Calculated properties

Formula, System, Theory, Remark, Charge state stable throughout the band gap of Si0.75Ge0.25 [e]
"Si dangling bond (backed by one Ge, one O and one Si) with Al in place of the Si near the interface of HfO2/SiO2 on Si0.75Ge0.25(001) strained to Si", "0.6 Å into the Si0.75Ge0.25 from interface 1, the upper (001) face of Si0.75Ge0.25 against SiO2", HISS, one site in one model; shallow levels aren't counted, 0.00